First-principles data

Calculations on an O atom (bonded to 2 In and 1 Ga; 3.68 Å from the defect) at interstitial H (charge +1; as a hydroxyl; nearest metals In at 2.5 Å, Ga at 2.6 Å, In at 2.7 Å, In at 2.7 Å and In at 2.8 Å) in amorphous In-Ga-Zn oxide (In:Ga:Zn = 3:1:1) with LAK on r2SCAN geometries (remark: such values missed their lab check; a learned potential made the glass) yield a ¹⁷O NMR quadrupolar coupling parameter C_Q of 4.05 MHz.

Calculations on an O atom (bonded to 1 In and 3 Zn; 3.41 Å from the defect) at an O vacancy (charge 0; the missing O was bonded to 1 Ga and 2 Zn; nearest metals Ga at 1.6 Å, Zn at 1.7 Å, Zn at 1.7 Å, Zn at 3.0 Å and Zn at 3.2 Å) in amorphous 5:1:3 indium-gallium-zinc oxide with HSE06 on r2SCAN geometries (remark: such values missed their lab check; a learned potential made the glass) yield a ¹⁷O NMR quadrupolar coupling parameter C_Q of -4.92 MHz.

Calculations on an O atom (bonded to 1 In and 2 Ga; 2.83 Å from the defect) at an O vacancy (charge +2; the missing O was bonded to 2 In and 1 Ga; nearest metals In at 2.1 Å, In at 2.5 Å, Ga at 2.6 Å, Ga at 3.2 Å and Zn at 3.6 Å) in low-density a-InGaZnO4 model with ρ = 5.53 g·cm⁻³ with LAK on r2SCAN geometries (remark: such values missed their lab check; a learned potential made the glass; includes a lasting rearrangement of the glass) yield a ¹⁷O NMR quadrupolar coupling parameter C_Q of 5.03 MHz.

Calculations on an O atom (bonded to 2 In, 1 Ga and 1 Zn; 3.08 Å from the defect) at an O vacancy (charge 0; the missing O was bonded to 1 In, 1 Ga and 2 Zn; nearest metals Ga at 1.7 Å, Zn at 1.9 Å, Zn at 2.0 Å, In at 2.9 Å and Ga at 3.2 Å) in amorphous 4:2:3 indium-gallium-zinc oxide with HSE06 on r2SCAN geometries (remark: such values missed their lab check; a learned potential made the glass; the sign means little, as η is near 1) yield a ¹⁷O NMR quadrupolar coupling parameter C_Q of -2.73 MHz.

With r2SCAN with semicore states, we obtain for an O atom (bonded to 2 Ga and 1 Zn at 1.83 to 2.28 Å) in amorphous In-Ga-Zn oxide (In:Ga:Zn = 1:2:1) (defect-free, quenched sample 2) (remark: such values missed their lab check; a learned potential made the glass; the sign means little, as η is near 1) a ¹⁷O NMR quadrupolar coupling parameter C_Q of 4.11 MHz.

Calculations on an O atom (bonded to 3 In and 1 Zn at 2.10 to 2.34 Å) in amorphous 4:1:1 indium-gallium-zinc oxide (defect-free, melt-quenched sample 4) with DFT (r2SCAN) (remark: such values missed their lab check; a learned potential made the glass) yield a ¹⁷O NMR quadrupolar coupling parameter C_Q of -4.23 MHz and a quadrupolar asymmetry of 0.41.

With LAK on r2SCAN geometries, we obtain for an O atom (bonded to 2 In and 2 Zn at 1.94 to 2.33 Å) in a-InZnO (In:Zn = 2:1) (defect-free, melt-quenched sample 1) (remark: such values missed their lab check; a learned potential made the glass) a ¹⁷O NMR quadrupolar coupling parameter C_Q of 2.32 MHz.

With DFT (r2SCAN), we obtain for an O atom (bonded to 3 Ga; 3.53 Å from the defect) at interstitial H (charge -1; as a hydroxyl; nearest metals Ga at 2.3 Å, Zn at 2.8 Å, Ga at 3.0 Å, Ga at 3.1 Å and Ga at 3.1 Å) in a-GaZnO (Ga:Zn = 5:1) (remark: such values missed their lab check; a learned potential made the glass; metals trap two of the electrons, and in HSE06 such forms are almost never as stable as charge +1) a ¹⁷O NMR quadrupolar coupling parameter C_Q of 5.22 MHz and a quadrupolar asymmetry of 0.83.

Calculations on an O atom (bonded to 2 In and 2 Zn; 3.16 Å from the defect) at an O vacancy (charge +2; the missing O was bonded to 3 In and 1 Zn; nearest metals In at 2.4 Å, In at 2.5 Å, Zn at 2.7 Å, In at 2.9 Å and Zn at 3.1 Å) in amorphous In-Ga-Zn oxide (In:Ga:Zn = 5:1:6) with DFT (r2SCAN) (remark: such values missed their lab check; a learned potential made the glass) yield a ¹⁷O NMR quadrupolar coupling parameter C_Q of -3.17 MHz and a quadrupolar asymmetry of 0.46.

Calculations on an O atom (bonded to 2 In, 1 Ga and 1 Zn; to 2 In and 1 Ga without the defect; 3.25 Å from the defect) at interstitial H (charge -1; as a hydroxyl; nearest metals In at 2.5 Å, Zn at 2.6 Å, Ga at 2.6 Å, In at 2.6 Å and In at 3.0 Å) in amorphous In-Ga-Zn oxide (In:Ga:Zn = 2:1:1) with DFT (r2SCAN) (remark: such values missed their lab check; a learned potential made the glass; it may ionize in a larger cell; metals trap two of the electrons, and in HSE06 such forms are almost never as stable as charge +1; includes a lasting rearrangement of the glass) yield a ¹⁷O NMR quadrupolar coupling parameter C_Q of -1.68 MHz and a quadrupolar asymmetry of 0.33.

Calculations on an O atom (bonded to 3 In and 1 Zn; 3.25 Å from the defect) at interstitial H (charge -1; as H on metal; nearest metals Zn at 1.7 Å, In at 1.9 Å, Zn at 2.7 Å, Ga at 2.9 Å and Zn at 3.4 Å) in amorphous In-Ga-Zn oxide (In:Ga:Zn = 1:1:2) with HSE06 on r2SCAN geometries (remark: such values missed their lab check; a learned potential made the glass; usually not the lowest form at this charge; includes a lasting rearrangement of the glass) yield a ¹⁷O NMR quadrupolar coupling parameter C_Q of -1.17 MHz.

With HSE06 on r2SCAN geometries, we obtain for an O atom (neighbours Zn at 1.95 Å (which has 5 O), In at 2.05 Å (5 O), In at 2.05 Å (5 O); 2.61 Å from the defect) at an O vacancy holding one H (charge +1; as H on metal; the missing O was bonded to 3 In; nearest metals In at 2.0 Å, In at 2.3 Å, In at 2.5 Å, Zn at 3.6 Å and In at 3.7 Å) in amorphous 3:1:2 indium-gallium-zinc oxide (remark: such values missed their lab check; a learned potential made the glass) a ¹⁷O NMR quadrupolar coupling parameter C_Q of 4.51 MHz and a quadrupolar asymmetry of 0.11.

With HSE06 on r2SCAN geometries, we obtain for an O atom (bonded to 1 In and 3 Zn; 3.43 Å from the defect) at interstitial H (charge -1; as a hydroxyl; nearest metals Zn at 2.0 Å, Zn at 2.2 Å, Zn at 2.6 Å, In at 2.6 Å and Zn at 2.7 Å) in a-InZnO (In:Zn = 1:3) (remark: such values missed their lab check; a learned potential made the glass; it may ionize in a larger cell; metals trap two of the electrons, and in HSE06 such forms are almost never as stable as charge +1) a ¹⁷O NMR quadrupolar coupling parameter C_Q of -2.42 MHz.

Calculations on an O atom (bonded to 5 In; to 4 In without the defect; 3.41 Å from the defect) at interstitial H (charge +1; as a hydroxyl; nearest metals In at 2.5 Å, In at 2.6 Å, In at 2.7 Å, In at 2.7 Å and In at 2.7 Å) in a-In2O3 with LAK on r2SCAN geometries (remark: such values missed their lab check; a learned potential made the glass) yield a ¹⁷O NMR quadrupolar coupling parameter C_Q of 2.36 MHz.

With LAK on r2SCAN geometries, we obtain for an O atom (bonded to 3 Ga; 2.92 Å from the defect) at interstitial H (charge -1; as H on metal; nearest metals Ga at 1.7 Å, Ga at 1.8 Å, Ga at 2.6 Å, Ga at 3.2 Å and Ga at 3.4 Å) in a-Ga2O3 (remark: such values missed their lab check; a learned potential made the glass; usually not the lowest form at this charge) a ¹⁷O NMR quadrupolar coupling parameter C_Q of 6.18 MHz.

Calculations on an O atom (bonded to 3 Ga; 2.82 Å from the defect) at an O vacancy holding one H (charge -1; as H on metal; the missing O was bonded to 3 Ga; nearest metals Ga at 1.6 Å, Ga at 1.8 Å, Ga at 2.1 Å, Ga at 3.4 Å and Ga at 3.6 Å) in amorphous 1:3:2 indium-gallium-zinc oxide with HSE06 on r2SCAN geometries (remark: such values missed their lab check; a learned potential made the glass; metals trap two of the electrons, and in HSE06 such forms are almost never as stable as charge +1; the sign means little, as η is near 1) yield a ¹⁷O NMR quadrupolar coupling parameter C_Q of -4.32 MHz.